Zr2S3 (C2/m) by r2SCAN meta-GGA → bulk modulus 84 GPa
La2NiRhSi4 (Amm2) by r2SCAN meta-GGA → bulk modulus 111 GPa